DFT results

Zr2Ta2Rh (I4/mmm, No. 139) / BEEF-vdW / computed electronic band gap: 0.00 eV
LaCo2 (P6/mmm, No. 191), Lu_La, 1 in 8 / optB88-vdW / density of states within about 0.4 eV of the Fermi energy: 1.077 states/eV per atom / near-EF spin polarization: -48.40 % / total spin moment per cell: 10.06 μ_B / maximum atom-resolved spin moment: 0.708 μ_B